A Mn_Ti center (3-fold site) in WTiC2 (space group #157) (on 1 of 9 sublattice sites) was studied in BEEF-vdW (remark: doubtful: it includes the strain energy of another functional's geometry), where its substitutional energy equals 0.97 eV.